Computed values

Calculations on the Si–C bond-breaking reaction of Si(OH)3-C(SiH3)3 (a cluster modeling SiC or SiCO) with HF2⁻ in water (3 additional explicit H₂O, etchant at 1 mol L⁻¹, alternative pathway (associative) rather than the lowest found) with r2SCAN-D4/SMD//B3LYP-D4 (remark: this method missed its lab check) yield a free energy of activation ΔG_act (25 °C, max. rise from reactants or any prior minimum) of 74.3 kJ mol⁻¹.
With r2SCAN+rVV10 on r2SCAN geometries, we obtain for an added Zn atom in a-Al2O3 (+1 charge state, Fermi level at the middle of the gap, averaged over supercells using the most stable site in each) (remark: not checked against measurements; a learned potential made the glass) a formation energy with μ_Zn = E(bulk Zn) of 1.45 eV and an E_sol vs. isolated Zn atom of -0.23 eV.